Simulation summary

Crystal; Space group; Method; Remark; Direct absorption edge (α = 1 μm⁻¹) [eV]; Computed absorption onset relative to the band gap [eV]; Direct absorption edge (α = 10 μm⁻¹) [eV]; Direct optical absorption coefficient α at λ = 589 nm [per μm]; Theoretical maximum power conversion efficiency of a 0.5 μm thick solar cell from direct absorption [%]
LuEuF₅; C2/c; r²SCAN shifted to the HSE06 gap; -; 4.17; 0.55; 5.16; 0.00; 0.0
Co₂TeO₃Cl₂; P2₁/m; r²SCAN+U+rVV10 shifted to the HSE06 gap; -; 4.27; 0.15; 4.75; 0.00; 0.0
InTlF₆; P-31c; r²SCAN shifted to the HSE06 gap; -; 5.14; 0.47; 5.80; 0.00; 0.0
C₂H₈NO₆P; P2₁/c; r²SCAN+rVV10 shifted to the HSE06 gap; -; 7.21; 0.06; 8.33; 0.00; 0.0
α-KHF₂; I4/mcm; r²SCAN shifted to the HSE06 gap; -; 9.44; 0.04; 10.26; 0.00; 0.0
EuCs₂P₂O₇; C2/c; r²SCAN shifted to the HSE06 gap; -; 3.76; 0.86; 4.47; 0.00; 1.0
Rb2ZnGeCl6; R-3; r²SCAN+rVV10 shifted to the HSE06 gap; -; 3.61; 0.89; 3.61; 0.00; 0.6
MnZnP₂O₇; P-1; r²SCAN+U shifted to the HSE06 gap; -; 6.22; 1.19; 7.77; 0.00; 0.0
Sb₂O₅C; Cm; r²SCAN+rVV10 shifted to the HSE06 gap; -; 3.93; 0.32; 4.67; 0.00; 0.1
HoI₂Br; C2/m; r²SCAN+rVV10 shifted to the HSE06 gap; 4f levels left out; 4.13; 0.43; 4.36; 0.00; 0.0
CaGeSeO6; P-31c; r²SCAN shifted to the HSE06 gap; -; 5.29; 0.29; 5.71; 0.00; 0.0
CaAgAlF6; P-31c; r²SCAN shifted to the HSE06 gap; -; 6.29; 1.10; 8.72; 0.00; 0.0